First-principles data

the Si2H6 adsorbate on the Si termination of NbSi2(10-12) with an existing N(CH3)2 adlayer (3.9 N(CH3)2 nm⁻²) (A = 1.53 nm²) was studied in optB88-vdW//rev-vdW-DF2 (remark: a rough estimate, and no saddle), where its energy to press the molecule through the layer, relative to the gas equals 0.04 eV.
Within rev-vdW-DF2, H2 adsorbed on the Ru(0001) surface precovered with 9.8 × 10^14 NH/cm² (A = 1.02 nm²) (remark: a rough estimate, and no saddle) is found to have an energy to press the molecule through the layer, relative to the gas of 0.31 eV.
WOCl4 on the Si-terminated tetragonal WSi2(112) surface at an initial O coverage of 12.1 atoms/nm² (A = 1.24 nm²) was studied in r²SCAN+rVV10//rev-vdW-DF2 (remark: may include a further rebuilding of the surface; a rough estimate, and no saddle), where its energy to press the molecule through the layer, relative to the gas equals 1.23 eV.
Si2H6 adsorbed on the Ni/Si-terminated (111) surface of NiSi precovered with 1.9 dmap per nm² (1.54 nm² cell, dmap: 1-dimethylamino-2-propoxide) was studied in r²SCAN+rVV10//rev-vdW-DF2 (remark: the layer has a lower arrangement that the search missed; a rough estimate, and no saddle), where its energy to press the molecule through the layer, relative to the gas equals 0.54 eV.
Within r²SCAN+rVV10//rev-vdW-DF2, SiH2Cl2 adsorbed on a silicon-terminated C54 TiSi2(111) surface already carrying 4.4 CH3CH(CH3)O per square nanometer (A = 1.36 nm²) (remark: the search may have missed a lower arrangement of the layer; a rough estimate, and no saddle) is found to have an energy to press the molecule through the layer, relative to the gas of 1.14 eV.
AlH(CH3)2 adsorbed on Al-terminated RuAl(100) precovered with 2.5 (EtCp) per nm² (1.61 nm² cell) was studied in r²SCAN+rVV10//rev-vdW-DF2 (remark: the search may have missed a lower arrangement of the layer; a rough estimate, and no saddle), where its energy to press the molecule through the layer, relative to the gas equals 0.72 eV.
Ni(CO)4 on Ni-terminated δ-Ni2Si(100) (b < a < c setting) with 5.7 CH3 nm⁻² preadsorbed (A = 1.05 nm²) was studied in r²SCAN+rVV10//rev-vdW-DF2 (remark: a rough estimate, and no saddle; the path's top lies elsewhere), where its energy to press the molecule through the layer, relative to the gas equals 0.05 eV.
AlCl3/Al-terminated Al3Ta(110) with an F precoverage of 8.6 nm⁻² (A = 1.4 nm²) was studied in optB88-vdW//rev-vdW-DF2 (remark: a rough estimate, and no saddle; the path's top lies elsewhere), where its energy to press the molecule through the layer, relative to the gas equals 0.14 eV.
IrH(PF3)4 adsorbed on Si-terminated IrSi(011) (axes b < a < c) precovered with 5.1 Cl per nm² (A = 1.57 nm²) was studied in optB88-vdW//rev-vdW-DF2 (remark: a rough estimate, and no saddle; the path's top lies elsewhere), where its energy to press the molecule through the layer, relative to the gas equals 0.52 eV.